Relaxed structures from a DFT study of interstitial Si near the interface of SiO2 on Si3N4

They can include metastable forms and reference structures, such as a clean host or a free molecule. Learned potentials proposed many of the starting structures, and made any amorphous part.

A periodic cell (H11N81O75Si98, charge +1, net moment 1 μB), relaxed in r2SCAN:
265
Lattice="11.3 0 0 0 11.3 0 0.0291 0.0511 25.4063" pbc="T T T"
O 6.288 10.141 0.108
Si 6.855 8.619 0.219
N 1.788 6.477 0.32
Si 3.198 9.742 0.283
O 10.482 10.586 0.328
O 8.982 5.902 0.378
N 10.71 7.87 0.421
Si 9.639 2.259 0.679
O 4.962 5.936 0.791
N 4.172 8.376 0.792
O 11.087 2.96 0.939
N 1.661 9.278 0.861
Si 1.149 2.017 1.06
Si 6.1 4.821 1.079
N 3.764 11.159 1.061
Si 5.501 10.923 1.248
N 8.301 3.104 1.259
Si 3.468 3.836 1.306
Si 10.005 6.624 1.399
N 6.261 1.05 1.581
O 2.551 2.545 1.672
N 5.076 3.526 1.711
N 9.264 0.883 1.839
N 6.617 7.972 1.814
Si 1.527 6.145 1.942
Si 10.611 11.128 1.884
Si 7.769 1.604 2.046
N 11.207 5.52 1.983
N 0.666 0.888 2.223
N 2.713 4.975 2.317
Si 5.021 8.43 2.349
N 7.096 5.296 2.424
Si 1.3 9.201 2.56
Si 5.514 2.167 2.691
Si 8.032 3.904 2.764
N 5.199 10.07 2.773
Si 7.393 6.941 2.937
N 9.149 7.118 2.893
H 10.27 9.053 2.936
N 10.978 9.778 2.867
Si 3.749 11.029 2.853
N 1.478 7.554 3.06
N 7.07 2.557 3.381
Si 10.983 4.623 3.425
H 3.635 6.898 3.476
N 2.379 10.195 3.501
N 4.3 1.274 3.596
N 0.88 3.436 3.735
N 9.49 3.862 3.696
N 4.403 7.519 3.685
Si 0.704 1.707 3.825
Si 2.384 4.255 3.827
H 9.703 1.794 4.074
N 10.476 1.294 4.481
Si 9.661 6.721 4.524
N 11.165 5.999 4.627
N 6.843 7.407 4.578
N 2.417 5.68 4.714
Si 1.343 6.928 4.704
N 1.96 1.155 4.898
N 3.453 3.54 4.963
Si 3.527 1.876 5.055
H 7.457 2.431 5.109
N 8.438 5.555 5.112
Si 5.257 7.252 5.145
Si 1.9 10.727 5.088
Si 9.036 4.013 5.405
N 0.357 10.432 5.723
Si 10.309 0.314 5.807
N 8.094 2.676 5.884
Si 3.329 5.004 5.924
Si 7.796 6.852 5.918
N 9.29 7.769 5.86
N 4.871 5.711 6.002
H 5.607 10.711 6.124
N 1.859 7.701 6.205
N 3.07 10.15 6.24
H 10.895 4.944 6.304
N 8.966 10.659 6.294
N 4.208 1.522 6.614
N 10.195 4.27 6.598
N 5.086 8.314 6.56
Si 3.365 8.523 6.788
Si 4.385 11.11 6.812
Si 9.331 9.063 6.913
N 10.732 0.85 7.367
Si 7.46 2.486 7.447
N 2.316 5.163 7.353
Si 5.803 5.287 7.393
N 7.015 6.567 7.4
Si 0.376 10.661 7.428
N 6.063 3.555 7.52
Si 1.843 6.782 7.721
N 6.841 0.836 7.819
N 7.733 9.158 7.785
Si 8.04 10.887 7.755
Si 6.345 8.148 7.869
Si 4.7 2.552 7.972
N 10.79 9.294 7.994
N 0.608 3.173 8.217
Si 10.253 3.79 8.19
N 1.594 0.233 8.304
N 3.189 7.663 8.31
Si 0.477 1.533 8.478
N 8.862 2.769 8.459
N 4.336 10.797 8.535
Si 1.991 4.045 8.588
N 3.296 3.045 8.848
N 4.933 5.522 8.838
N 0.602 6.946 8.941
Si 5.729 0.363 9.137
N 8.87 11.217 9.245
Si 0.294 8.602 9.319
Si 2.764 10.841 9.327
Si 4.314 6.991 9.437
N 5.614 8.144 9.489
Si 9.25 1.566 9.607
N 5.252 1.9 9.562
N 10.243 4.811 9.574
H 5.354 4.985 9.59
H 9.327 5.037 9.941
N 1.815 9.481 9.877
N 10.934 1.583 10.046
N 1.722 4.808 10.125
Si 0.26 5.725 10.177
Si 3.795 2.307 10.337
N 6.426 10.665 10.304
N 2.95 0.77 10.615
Si 7.999 11.205 10.717
N 10.987 8.707 10.928
Si 5.826 9.156 10.866
N 8.247 1.643 10.987
N 3.869 6.456 11.032
H 8.839 7.133 10.972
Si 2.93 4.983 11.32
Si 0.064 2.427 11.49
Si 1.284 9.148 11.476
Si 1.674 0.789 11.692
N 3.673 3.421 11.68
N 11.159 6.238 11.814
Si 10 7.569 11.764
O 7.005 8.777 11.954
N 4.411 9.156 11.954
Si 3.772 7.578 12.341
N 1.154 10.615 12.319
N 8.573 10.867 12.325
N 2.051 7.934 12.46
Si 8.751 1.31 12.57
O 2.203 5.323 12.748
N 10.319 1.955 12.796
Si 1.136 6.535 12.939
O 5.554 4.639 12.994
Si 7.344 9.956 13.064
N 5.959 11.039 13.105
Si 4.408 3.504 13.31
N 9.576 8.168 13.315
Si 4.51 10.194 13.399
H 10.15 8.967 13.566
O 5.127 2.137 13.712
O 7.743 1.736 13.77
N 4.642 6.979 13.766
O 3.171 11.113 13.751
Si 5.999 5.892 13.931
O 7.432 6.703 13.851
Si 1.591 10.681 13.97
Si 6.282 1.105 14.081
O 1.065 3.005 14.224
Si 11.176 1.917 14.261
O 0.77 6.77 14.514
Si 8.368 7.896 14.514
O 0.597 0.487 14.569
O 3.442 3.747 14.639
N 7.497 9.392 14.69
O 1.341 9.338 14.767
N 4.768 9.46 14.954
O 6.208 5.116 15.345
Si 4.454 7.826 15.264
O 10.15 2.255 15.419
Si 2.123 3.214 15.459
Si 1.437 7.894 15.498
O 6.243 0.448 15.572
Si 6.203 10.099 15.71
O 2.972 7.525 15.806
O 9.071 7.655 15.946
O 2.303 1.748 16.206
O 5.559 7.332 16.36
O 1.399 4.239 16.526
Si 6.271 5.911 16.751
O 10.382 5.652 16.877
O 0.76 8.096 16.937
Si 10.167 1.931 16.994
O 11.316 0.862 17.33
O 8.675 1.433 17.256
Si 9.231 6.721 17.263
O 6.101 9.865 17.317
Si 1.623 0.801 17.402
O 7.739 6.074 17.405
Si 0.115 4.581 17.514
O 1.91 10.478 17.46
O 5.372 5.054 17.737
O 10.534 3.261 17.808
Si 1.164 9.163 18.118
O 4.612 2.71 18.357
Si 7.871 1.726 18.614
O 7.194 3.195 18.579
O 2.206 1.504 18.735
Si 5.715 3.841 18.735
O 9.614 7.473 18.659
O 11.044 9.65 18.727
Si 5.759 10.69 18.685
O 4.294 0.07 18.793
O 6.73 0.646 18.786
O 0.556 5.138 18.947
Si 3.771 1.57 19.146
O 2.054 8.343 19.215
Si 9.923 8.81 19.549
O 8.959 1.483 19.769
O 8.511 9.558 19.77
O 5.977 9.775 20.006
O 5.672 4.554 20.175
O 3.81 6.52 20.22
Si 0.71 4.954 20.549
Si 2.486 7.43 20.508
O 3.884 2.067 20.675
O 1.809 3.777 20.725
Si 7.342 9.801 20.889
O 1.303 6.41 21.002
Si 4.807 5.566 21.095
O 10.561 8.715 21.05
Si 8.92 0.959 21.297
O 10.621 4.516 21.323
Si 3.102 3.206 21.516
O 7.631 11.275 21.548
O 10.213 11.342 21.601
O 2.888 8.441 21.719
O 3.956 4.505 21.987
O 5.788 6.477 21.974
O 7.283 8.653 22.023
O 8.92 2.373 22.094
Si 10.819 9.938 22.121
O 1.102 10.245 22.32
Si 10.015 3.514 22.492
O 2.635 2.417 22.82
Si 6.802 7.351 22.876
Si 2.175 9.205 22.942
O 11.263 2.635 23.002
O 8.088 6.444 23.278
O 10.123 9.459 23.493
Si 1.383 2.903 23.683
O 9.329 4.291 23.743
O 1.421 4.59 23.739
O 1.258 8.15 23.773
O 3.657 6.537 23.979
O 3.201 9.839 24.04
N 6.096 7.763 24.382
Si 8.32 5.34 24.453
Si 2.516 5.493 24.552
H 9.559 1.789 24.728
O 1.486 1.847 24.912
O 6.892 4.769 25.021
Si 4.675 7.166 25.115
Si 9.945 9.268 25.08
O 3.339 4.231 25.163
O 8.428 8.875 25.338
Si 1.063 7.996 25.364

A periodic cell (H11N81O75Si98, charge -1, net moment 1 μB), relaxed in r2SCAN:
265
Lattice="11.3 0 0 0 11.3 0 0.0291 0.0511 25.4063" pbc="T T T"
O 6.331 10.125 0.075
Si 6.897 8.602 0.199
N 1.82 6.474 0.304
Si 3.244 9.732 0.266
O 10.526 10.578 0.322
O 9.01 5.93 0.373
N 10.75 7.867 0.411
Si 9.695 2.254 0.684
O 5.006 5.925 0.778
N 4.219 8.364 0.76
O 11.15 2.954 0.905
N 1.711 9.268 0.856
N 3.822 11.143 1.033
Si 1.208 2.008 1.053
Si 6.147 4.816 1.093
Si 5.56 10.915 1.225
N 8.368 3.108 1.268
Si 3.515 3.841 1.309
Si 10.047 6.628 1.407
N 6.33 1.044 1.549
O 2.607 2.542 1.655
N 5.127 3.517 1.695
N 9.322 0.877 1.832
N 6.67 7.95 1.784
Si 1.567 6.144 1.935
Si 10.671 11.123 1.886
Si 7.828 1.601 2.046
N 11.245 5.519 1.973
N 0.721 0.883 2.208
N 2.756 4.99 2.299
Si 5.073 8.409 2.325
N 7.147 5.293 2.43
Si 1.365 9.181 2.57
Si 5.568 2.151 2.672
N 5.262 10.047 2.735
Si 8.085 3.9 2.781
Si 3.81 11.004 2.832
Si 7.448 6.946 2.944
N 9.203 7.129 2.891
N 11.042 9.767 2.857
H 10.327 9.053 2.956
N 1.55 7.531 3.056
N 7.12 2.545 3.373
Si 11.038 4.637 3.439
N 4.374 1.228 3.541
H 3.722 6.846 3.457
N 2.443 10.183 3.491
N 0.939 3.452 3.712
N 9.539 3.882 3.71
N 4.461 7.505 3.653
Si 0.764 1.725 3.816
Si 2.458 4.275 3.824
H 9.783 1.88 4.13
N 10.539 1.309 4.469
Si 9.735 6.749 4.537
N 11.234 6.012 4.617
N 6.898 7.438 4.558
Si 1.449 6.894 4.721
N 2.034 1.169 4.842
N 3.599 3.521 4.799
N 2.511 5.635 4.782
Si 3.608 1.873 4.98
N 8.509 5.595 5.128
Si 5.304 7.261 5.134
Si 1.962 10.751 5.081
H 7.555 2.405 5.175
Si 9.098 4.044 5.432
N 0.424 10.492 5.721
Si 10.378 0.376 5.838
N 9.356 7.829 5.841
N 8.219 2.668 5.912
Si 7.859 6.91 5.912
Si 3.466 4.862 6.01
N 4.949 5.745 5.965
N 1.909 7.751 6.17
N 3.124 10.201 6.238
H 5.631 10.715 6.251
N 9.031 10.72 6.301
H 10.947 4.982 6.366
N 4.285 1.573 6.53
N 5.127 8.344 6.528
N 10.256 4.286 6.621
Si 3.41 8.568 6.767
Si 9.405 9.127 6.908
Si 4.398 11.188 6.869
N 10.823 0.895 7.388
N 2.27 5.215 7.352
Si 5.88 5.344 7.36
N 7.076 6.646 7.388
Si 0.486 10.726 7.432
Si 7.554 2.52 7.491
N 6.239 3.658 7.467
Si 4.674 2.829 7.742
Si 1.866 6.835 7.7
N 6.913 0.885 7.795
Si 6.392 8.217 7.839
N 7.792 9.211 7.769
Si 8.096 10.941 7.767
N 10.867 9.366 7.974
Si 10.282 3.822 8.231
N 1.692 0.303 8.326
N 0.591 3.186 8.329
N 3.21 7.733 8.288
N 8.959 2.753 8.524
Si 0.536 1.539 8.568
Si 1.967 4.102 8.593
N 4.341 10.942 8.59
N 3.264 3.083 8.749
N 4.996 5.596 8.812
N 0.642 7.043 8.931
Si 5.758 0.531 9.104
Si 0.344 8.687 9.32
N 8.893 11.246 9.275
N 5.361 2.12 9.405
Si 4.343 7.062 9.396
N 5.632 8.233 9.445
N 10.226 4.945 9.518
Si 2.8 11.014 9.488
H 5.419 5.066 9.568
Si 9.372 1.566 9.697
H 9.311 5.155 9.888
N 1.822 9.612 9.951
N 11.055 1.4 10.138
N 1.696 4.884 10.115
Si 0.256 5.811 10.137
Si 3.895 2.397 10.154
N 6.4 10.797 10.305
N 3.125 0.952 10.731
Si 7.991 11.255 10.722
Si 5.803 9.262 10.813
H 8.814 7.164 10.898
N 10.93 8.78 10.883
N 8.33 1.664 11.048
N 3.851 6.555 10.988
Si 2.915 5.087 11.268
N 3.593 3.474 11.546
Si 1.161 9.338 11.504
Si 0.36 1.14 11.718
Si 9.966 7.613 11.695
N 11.148 6.314 11.769
O 6.962 8.836 11.907
N 4.409 9.227 11.922
Si 2.561 1.828 12.229
Si 3.711 7.679 12.293
N 0.809 10.79 12.327
N 8.549 10.846 12.322
N 1.994 8.079 12.454
Si 8.818 1.257 12.616
O 2.203 5.434 12.708
N 10.444 1.701 12.843
Si 1.111 6.631 12.892
O 5.3 4.603 13.004
Si 7.297 9.98 13.046
N 5.932 11.109 13.145
N 9.504 8.133 13.264
Si 4.22 3.333 13.387
Si 4.486 10.223 13.385
H 10.081 8.91 13.576
O 7.305 6.665 13.744
N 4.558 7.036 13.731
O 3.058 10.951 13.69
O 7.83 1.697 13.825
Si 5.846 5.858 13.867
Si 1.45 10.733 13.901
O 5.277 2.281 14.023
Si 6.345 1.129 14.166
Si 11.189 1.95 14.323
O 0.954 3.157 14.365
Si 8.269 7.83 14.415
O 0.715 6.808 14.474
O 0.713 0.598 14.721
N 7.454 9.349 14.652
O 1.105 9.402 14.728
O 3.373 3.834 14.756
N 4.759 9.502 14.955
Si 4.384 7.875 15.225
O 6.138 5.15 15.31
O 10.101 2.258 15.445
Si 1.336 7.97 15.437
O 6.343 0.409 15.634
Si 2.061 3.304 15.556
Si 6.211 10.07 15.706
O 2.882 7.663 15.751
O 8.96 7.57 15.862
O 2.27 1.851 16.321
O 5.431 7.337 16.365
O 1.363 4.327 16.648
Si 6.167 5.925 16.715
O 10.278 5.649 16.912
O 0.699 8.109 16.915
Si 10.135 1.942 17.014
Si 9.117 6.725 17.23
O 8.657 1.411 17.29
O 6.108 9.823 17.328
Si 1.586 0.817 17.422
O 11.279 0.882 17.39
O 7.621 6.099 17.421
O 1.877 10.487 17.447
Si 0.035 4.617 17.565
O 5.289 5.025 17.691
O 10.485 3.272 17.845
Si 1.136 9.164 18.087
O 4.572 2.678 18.339
O 7.146 3.183 18.545
Si 7.833 1.721 18.624
O 9.517 7.524 18.604
Si 5.665 3.828 18.688
O 11.027 9.658 18.722
Si 5.752 10.659 18.679
O 4.285 0.037 18.792
O 6.707 0.628 18.813
O 2.177 1.439 18.801
O 0.439 5.192 19.006
Si 3.753 1.534 19.146
O 2.022 8.335 19.195
Si 9.888 8.826 19.518
O 8.9 1.522 19.808
O 8.499 9.611 19.764
O 5.965 9.763 20.021
O 5.647 4.554 20.127
O 3.81 6.535 20.2
Si 2.482 7.441 20.491
Si 0.696 4.969 20.581
O 3.895 2.067 20.665
O 1.808 3.791 20.7
Si 7.336 9.804 20.894
O 1.319 6.416 21.028
O 10.526 8.706 21.024
Si 4.809 5.571 21.062
Si 8.905 0.958 21.318
O 10.631 4.514 21.38
Si 3.104 3.212 21.489
O 7.619 11.27 21.581
O 10.203 11.332 21.582
O 2.901 8.454 21.694
O 5.813 6.464 21.939
O 3.958 4.512 21.958
O 7.314 8.63 22.003
O 8.937 2.355 22.145
Si 10.816 9.925 22.095
O 1.103 10.23 22.281
Si 10.039 3.493 22.536
O 2.651 2.417 22.792
Si 6.831 7.324 22.855
Si 2.187 9.21 22.925
O 11.294 2.613 23.019
O 8.111 6.405 23.253
O 10.152 9.455 23.482
Si 1.419 2.893 23.689
O 1.455 4.578 23.735
O 9.37 4.277 23.784
O 1.283 8.155 23.763
O 3.693 6.52 23.964
O 3.217 9.846 24.015
N 6.134 7.743 24.357
Si 8.353 5.338 24.466
Si 2.551 5.484 24.552
H 9.595 1.782 24.735
O 1.55 1.827 24.902
O 6.932 4.759 25.027
Si 4.716 7.148 25.1
Si 9.986 9.264 25.075
O 3.375 4.225 25.158
O 8.467 8.865 25.302
Si 1.102 7.995 25.36

A periodic cell (H11N81O75Si98, charge -2), relaxed in r2SCAN:
265
Lattice="11.3 0 0 0 11.3 0 0.0291 0.0511 25.4063" pbc="T T T"
O 6.321 10.165 0.096
Si 6.882 8.639 0.21
N 1.818 6.5 0.323
Si 3.223 9.769 0.275
O 10.507 10.605 0.329
O 9.014 5.935 0.364
N 10.738 7.892 0.415
Si 9.674 2.283 0.683
O 4.993 5.965 0.792
N 4.204 8.405 0.78
O 11.126 2.981 0.925
N 1.692 9.301 0.861
N 3.801 11.183 1.047
Si 1.183 2.033 1.058
Si 6.132 4.851 1.089
Si 5.536 10.949 1.239
N 8.344 3.137 1.263
Si 3.5 3.858 1.305
Si 10.037 6.647 1.4
N 6.3 1.079 1.565
O 2.592 2.56 1.651
N 5.111 3.553 1.707
N 9.296 0.906 1.832
N 6.654 7.993 1.801
Si 10.645 11.152 1.89
Si 7.805 1.636 2.046
N 11.237 5.539 1.977
Si 1.557 6.168 1.95
N 0.702 0.907 2.214
N 2.738 4.99 2.31
Si 5.059 8.453 2.345
N 7.138 5.324 2.421
Si 1.341 9.225 2.568
Si 5.549 2.191 2.687
Si 8.075 3.933 2.78
N 5.239 10.096 2.756
Si 3.786 11.057 2.85
Si 7.436 6.972 2.944
N 9.192 7.155 2.882
N 11.017 9.798 2.861
H 10.308 9.077 2.951
N 1.517 7.576 3.059
N 7.103 2.584 3.372
Si 11.022 4.647 3.434
H 3.676 6.922 3.477
N 2.424 10.219 3.49
N 4.339 1.301 3.576
N 0.919 3.454 3.721
N 9.533 3.881 3.703
N 4.453 7.535 3.67
Si 0.746 1.723 3.834
Si 2.422 4.276 3.835
H 9.754 1.843 4.143
N 10.525 1.287 4.475
Si 9.717 6.76 4.525
N 11.215 6.025 4.61
N 6.89 7.446 4.562
N 2.466 5.706 4.702
Si 1.395 6.955 4.725
N 2.014 1.172 4.872
N 3.489 3.564 4.958
Si 3.575 1.899 5.06
H 7.505 2.47 5.132
N 8.486 5.599 5.075
Si 5.303 7.274 5.147
Si 1.958 10.744 5.103
Si 9.083 4.063 5.432
N 0.43 10.445 5.741
Si 10.389 0.326 5.835
N 8.155 2.716 5.887
Si 3.362 5.037 5.94
Si 7.856 6.896 5.908
N 9.36 7.802 5.858
N 4.916 5.73 5.972
H 5.644 10.727 6.115
N 1.913 7.726 6.205
N 3.135 10.17 6.22
N 9.044 10.672 6.289
H 10.904 5.033 6.373
N 5.141 8.335 6.535
N 4.271 1.54 6.58
N 10.209 4.347 6.639
Si 3.423 8.552 6.803
Si 4.437 11.134 6.828
Si 9.434 9.093 6.949
N 2.35 5.195 7.349
N 10.832 0.888 7.355
Si 5.851 5.296 7.374
N 7.066 6.577 7.363
Si 7.511 2.504 7.461
N 6.107 3.574 7.468
Si 0.474 10.708 7.471
Si 8.093 10.913 7.743
N 6.89 0.854 7.774
Si 1.887 6.822 7.757
Si 6.416 8.162 7.848
N 7.805 9.168 7.755
Si 4.742 2.571 7.965
N 10.888 9.337 8.03
N 0.648 3.208 8.21
Si 10.302 3.824 8.236
N 3.254 7.694 8.304
N 1.676 0.288 8.359
Si 0.526 1.568 8.534
N 8.905 2.799 8.466
N 4.379 10.824 8.525
Si 2.038 4.065 8.609
N 3.31 3.006 8.805
N 4.969 5.53 8.799
N 0.661 7.027 8.967
Si 5.773 0.386 9.128
N 8.922 11.248 9.204
Si 4.38 7.004 9.437
N 5.707 8.126 9.43
Si 0.406 8.69 9.416
N 5.321 1.942 9.509
Si 2.829 10.922 9.454
Si 9.3 1.593 9.63
H 5.315 4.942 9.551
N 10.315 4.877 9.577
N 10.952 1.596 10.034
H 9.414 5.102 9.977
N 1.904 9.546 9.954
N 1.814 4.887 10.098
Si 0.347 5.776 10.193
N 6.5 10.656 10.241
Si 3.835 2.293 10.337
Si 8.063 11.195 10.689
N 3.193 0.723 10.754
H 9.03 7.209 10.779
Si 5.951 9.126 10.81
N 8.279 1.627 10.987
N 3.949 6.48 11.01
N 11.079 8.835 11.011
Si 3.034 4.991 11.323
Si 0.394 2.157 11.499
N 3.781 3.471 11.56
Si 1.365 9.34 11.605
Si 10.072 7.625 11.744
N 11.25 6.309 11.802
O 7.16 8.766 11.853
N 4.581 9.099 11.853
N 8.719 10.818 12.242
Si 3.841 7.61 12.309
N 2.146 8.002 12.444
Si 2.925 0.4 12.489
Si 8.904 1.251 12.528
N 1.461 10.779 12.521
N 10.445 1.937 12.726
O 2.271 5.367 12.728
Si 1.238 6.612 12.925
Si 7.504 9.908 13.015
O 5.306 4.57 13.07
N 6.165 11.044 13.055
Si 4.617 10.285 13.196
O 3.115 1.778 13.282
N 9.499 8.079 13.267
Si 4.205 3.183 13.351
H 10.164 8.883 13.597
O 7.984 1.629 13.801
O 7.335 6.569 13.842
N 4.632 7.019 13.761
O 5.461 2.27 13.869
Si 5.858 5.78 13.939
Si 0.422 10.332 13.954
Si 6.476 1.097 14.069
Si 11.142 1.979 14.276
O 0.986 3.106 14.332
Si 8.307 7.766 14.431
O 0.853 6.878 14.497
N 7.491 9.296 14.636
O 0.389 0.527 14.692
O 3.443 3.749 14.77
N 4.74 9.576 14.838
O 1.543 9.515 14.917
Si 4.451 7.927 15.201
O 10.111 2.43 15.434
O 6.096 5.11 15.416
Si 2.105 3.211 15.497
Si 1.506 8.021 15.488
O 6.407 0.414 15.555
Si 6.218 10.087 15.609
O 3.023 7.599 15.867
O 9.028 7.563 15.882
O 2.266 1.739 16.249
O 5.575 7.433 16.314
O 1.409 4.226 16.635
Si 6.206 5.991 16.744
O 10.345 5.627 16.908
O 0.777 8.089 16.948
Si 10.151 1.993 16.97
O 8.661 1.479 17.248
Si 9.181 6.697 17.224
O 6.062 9.881 17.252
Si 1.567 0.806 17.399
O 11.257 0.891 17.363
O 7.681 6.089 17.429
Si 0.1 4.58 17.541
O 1.88 10.5 17.562
O 5.319 5.196 17.817
O 10.516 3.27 17.889
Si 1.143 9.158 18.114
O 4.549 2.788 18.338
O 7.134 3.23 18.54
Si 7.832 1.77 18.575
O 9.56 7.474 18.631
Si 5.737 10.717 18.597
O 4.287 0.127 18.741
Si 5.668 3.907 18.703
O 11.02 9.638 18.739
O 6.723 0.66 18.763
O 2.157 1.517 18.753
O 0.513 5.189 18.982
Si 3.729 1.61 19.096
O 2.014 8.343 19.254
Si 9.884 8.797 19.515
O 8.486 9.575 19.747
O 8.888 1.553 19.779
O 5.944 9.808 19.946
O 5.655 4.537 20.196
O 3.801 6.527 20.244
Si 2.473 7.436 20.519
O 3.869 2.084 20.646
Si 0.692 4.974 20.56
O 1.782 3.788 20.742
Si 7.3 9.82 20.834
O 10.499 8.703 21.043
Si 4.799 5.561 21.099
O 1.306 6.412 21.056
Si 8.887 0.97 21.273
O 10.609 4.526 21.35
Si 3.092 3.211 21.495
O 7.603 11.278 21.534
O 10.184 0.044 21.567
O 2.899 8.447 21.733
O 3.936 4.51 21.997
O 5.788 6.459 21.993
O 7.24 8.664 21.977
O 8.923 2.356 22.128
Si 10.792 9.937 22.082
O 1.082 10.238 22.285
Si 10.012 3.51 22.501
O 2.636 2.42 22.808
Si 6.803 7.366 22.855
Si 2.17 9.226 22.93
O 11.267 2.647 23.022
O 8.101 6.472 23.268
O 10.133 9.486 23.487
Si 1.397 2.913 23.683
O 9.326 4.303 23.745
O 1.439 4.597 23.763
O 1.268 8.174 23.779
O 3.678 6.556 23.981
O 3.194 9.875 24.028
Si 8.338 5.372 24.449
N 6.116 7.787 24.371
Si 2.541 5.509 24.557
H 9.585 1.814 24.733
O 1.513 1.852 24.907
O 6.915 4.8 25.023
Si 4.7 7.189 25.112
Si 9.973 9.289 25.074
O 3.381 4.256 25.16
O 8.455 8.893 25.325
Si 1.091 8.019 25.371
